Within r2SCAN, Mg2LuYP2O2 [P2/m, #10] is found to have a ⟨d⟩ from the Mg site to its 7 NNs of 2.705 Å.